First-principles data

crystal; symmetry; case; theory; remark; result
NbCr2Se5S; Cm, monoclinic; under uniaxial strain of +1% in the [010] direction, other dimensions fixed; PBEsol+DMFT; -; calculated E_g 0.0 eV
TaCu3Al; Cmcm, orthorhombic; -; GGA-PBEsol; -; "mean density of states in a window of roughly ±0.2 eV centred on E_F 0.372 states/eV per atom; isotropic shear modulus μ (Hill approximation) 57.77 GPa; isotropic Young's modulus in the Voigt–Reuss–Hill (VRH) scheme 156.1 GPa; Hill-averaged Poisson ratio 0.351; longitudinal sound velocity v_l (polycrystalline) 5.014 km/s; speed of sound (shear waves, polycrystal) 2.403 km/s"
Al3BP3Sb; Amm2, orthorhombic; -; GGA-PBEsol; -; calculated E_g 0.6 eV
Ba2AsBr; R-3m, rhombohedral; -; r²SCAN; -; volume per atom 39 Å3/atom
InAl2Sb3; Imm2, orthorhombic; -; DFT-LDA; -; reciprocal of the direction-averaged inverse hole effective mass 0.102 m_e
RhAuCu4; Pmmm, orthorhombic; -1.5% biaxial strain parallel to (001); PET-OMAD-S (machine-learned potential); -; "strain energy per atom 3.349 meV atom⁻¹; direction-averaged in-plane stress σ_ip (positive for tension) -2.862 GPa"
In7Te; Fm-3m; -1.5% uniaxial strain along [110]; GGA-PBEsol; doubtful: the k-mesh, or the interpolation on it, may be too coarse; volume per atom 27 Å3/atom
Mn2IrCo2PdGa2; Fmm2, orthorhombic; -; GGA-PBEsol; -; magnetization M 1.1 μB per atom
carbon diselenide; P42/mnm, tetragonal; under an applied pressure of 4 GPa; rVV10; -; volume per atom 23 Å3/atom
SrMgZn2Ga2; P-3m1, trigonal; -; HSE; doubtful: it includes the strain energy of another functional's geometry; formation enthalpy -0.3 eV atom⁻¹
Ni2Se3; R-3m, rhombohedral; -; HSE; -; mean density of states in a window of roughly ±0.2 eV centred on E_F 0.492 states/eV per atom
PbGeAs2; I-42d, tetragonal; under an applied pressure of 2 GPa; r²SCAN; -; volume change -5.029 %
C18H10Te4; P-1, triclinic; -; rVV10; -; volume per atom 13 Å3/atom
C14H8S2; P21/c; at 8 GPa; HSE06+D3; -; electron effective mass m* 1.10 m_e
C4H3N3; Pc, monoclinic; ε_[001] = +3%, uniaxial; r2SCAN+D3(BJ); -; "strain energy per atom 1.374 meV atom⁻¹; longitudinal stress in uniaxial tension (+) or compression (−) 1.338 GPa"
Cu2RhCl6; R-3, rhombohedral; -; optB88-vdW+U; -; magnetization M 0.1 μB per atom
cubic SrMn7O12; -; -3% (001) biaxial strain, out-of-plane dimension fixed; SevenNet-0 (machine-learned potential); -; "strain energy per atom 18.71 meV atom⁻¹; direction-averaged in-plane stress σ_ip (positive for tension) -10.22 GPa"
V5Se4; I4/m; +4.5% uniaxial strain along [100]; vdW-DF3-opt2; -; mean density of states in a window of roughly ±0.2 eV centred on E_F 0.765 states/eV per atom
LaPd2Al2; P4/nmm; -; r²SCAN; -; volume per atom 20 Å3/atom
MAX-phase niobium gallium carbide; -; -; RPA@r2SCAN; -; formation enthalpy -0.6 eV atom⁻¹
In2Al4As5Bi; P3m1, trigonal; -; SOGGA; -; incompressibility 61 GPa
Al2Hf2O7; C2/m, monoclinic; -; SCAN; doubtful: it includes the strain energy of another functional's geometry; formation enthalpy -3.4 eV atom⁻¹
MgAs2O6; P-421m, tetragonal; -; DFT-LDA; -; calculated E_g 0.3 eV
Nb2Ru3Co; R-3m, rhombohedral; -; MACE-MPA-0 (machine-learned potential); -; formation enthalpy -0.1 eV atom⁻¹
Cd2PtO4; Cmmm, orthorhombic; -; MACE-MPA-0 (machine-learned potential); -; incompressibility 102 GPa
VAu2; Cmcm, orthorhombic; ε_[100] = -1.5%, uniaxial; PBEsol+DMFT; -; "largest persistent d-electron local moment in the paramagnet 2.262 μB; largest equal-time local magnetic moment of any d shell 2.757 μB"
ordered Zr0.5Ti0.5SeTe; P-3m1, trigonal; -; PET-OMAD-S (machine-learned potential); doubtful: it includes the strain energy of another functional's geometry; formation enthalpy -1.0 eV atom⁻¹
Cu2NiMoO6; R3; on the lattice of Mn2NiMoO6; EV93; -; "mean density of states in a window of roughly ±0.2 eV centred on E_F 0.732 states/eV per atom; near-E_F spin polarization 9.43 %; largest local spin magnetic moment μ_spin 1.411 μB"
PdCu2Li2; R-3m, rhombohedral; -; r²SCAN; -; mean density of states in a window of roughly ±0.2 eV centred on E_F 0.246 states/eV per atom
ordered Zn0.2Cd0.8Se; I-4, tetragonal; -; HSE; -; calculated E_g 1.7 eV
NaGaTe2; R-3m; -; DFT-LDA; -; "reflectance R at λ = 589 nm 41.35 %; n(589 nm) 3.833; optical constant k at λ = 589 nm 1.669; n(193 nm) 1.019; optical constant k at λ = 193 nm 2.074"
Mo3S2Te4; P3m1; at 4.5 GPa; rev-vdW-DF2; -; volume per atom 21 Å3/atom